Simulation summary

HSE gives MnFe4Al3 (P4/mmm) (+1% uniaxial strain along [001]) a theoretical VBM–CBM gap of 0.00 eV.